Simulation summary

We ran rev-vdW-DF2 on iodine adatom on Si-terminated IrSi(011) (lattice axes b < a < c) bearing 19.1 preadsorbed Ir atoms per square nanometre (simulation cell of 1.57 nm² in the surface plane) (remark: the surface itself rearranges) and found that its shortest bond from adsorbate I to surface Ir is 2.69 Å.